Formula & Symmetry & System & Method & Remark & Result & observed \\
\hline
Au & - & (111)-cut slab, about 12 Å thick & DFT-LDA & - & density of states within about 0.2 eV of the Fermi level 0.305 states/eV per atom & - \\
GeN₄Si₂ & P2₁/m, no. 11 & (010) slab, 7.4 Å film & PBE0@PBE & - & calculated smallest direct gap 3.105 eV & - \\
ClCsITl & P4mm, no. 99 & (110) slab, 6.8 Å film & HSE06@PBE & - & electron affinity 1.3 eV & - \\
In6P3As2Sb & P1 & neutral In interstitial, 24-atom cell, from the pure elements & GGA-PBEsol & doubtful & formation energy 2.3 eV & - \\
WMoS2Se2 & Pm & - & GGA-PBE & doubtful: it includes the strain energy of another functional's geometry & formation energy -0.7 eV/atom & - \\
MgAl2S4 & R-3m & - & PBE+D3(BJ) & - & hole mass (harmonic mean over directions) 0.930 m_e & - \\
MgSnI6 & - & sheet & GGA-PBE & - & mean distance to the nearest neighbour 2.920 Å; height between the outermost atoms 3.391 Å; lattice constant a 7.380 Å; mean distance from I to its 2 nearest neighbours 2.926 Å & - \\
ordered InSe₀.₅S₀.₅ & P6₃mc, no. 186 & N on the S site (N_S), 1 in 8 & HSE06 hybrid DFT & - & calculated gap between filled and empty levels 0.601 eV; net spin moment of the cell 1 μB; largest spin moment on one atom 0.506 μB & - \\
HfSnO4 & Cmmm & neutral O vacancy (next to 2 Hf and 1 Sn), under +3% of biaxial strain in the (001) plane ({001} on the underlying tetragonal axes), 24-atom cell & HSE06 hybrid DFT & - & calculated widest gap near the Fermi level 3.171 eV; calculated gap between filled and empty levels 3.171 eV & - \\
N₅NbTi₄ & C2/m, no. 12 & - & GGA-PBEsol & - & lattice constant a 9.968 Å; lattice constant b 2.996 Å; lattice constant c 7.352 Å & - \\
Al₃B₈Mg & Pmmm, no. 47 & neutral Al vacancy (V_Al) (site 1 of 2), 48-atom cell & r2SCAN meta-GGA & - & density of states within about 0.4 eV of the Fermi level 0.099 states/eV per atom & - \\
alpha-Ga₂O₃ & - & - & r²SCAN+rVV10 & - & calculated widest gap near the Fermi level 3.399 eV; calculated gap between filled and empty levels 3.399 eV & band gap 5.1 eV (α, corundum) \\
ordered Ga₀.₅Al₀.₅Sb & P3m1, no. 156 & - & GGA-PBEsol & - & volume 29 Å³/atom & - \\
AlGaIn₄P₆ & P1, no. 1 & Pb on the In site (Pb_In) (site 1 of 4), 1 in 16 & GGA-PBEsol & doubtful & substitution energy 1.5 eV & - \\
HfO₈TiV₂ & Cm, no. 8 & - & GGA-PBEsol & - & density of states within about 0.4 eV of the Fermi level 0.270 states/eV per atom; spin polarisation near the Fermi level 89.39 %; largest spin moment on one atom 0.776 μB & - \\
Al₂N₅Sc₂Y & Immm, no. 71 & - & GGA-PBE & - & mean distance from Al to its 6 nearest neighbours 2.206 Å & - \\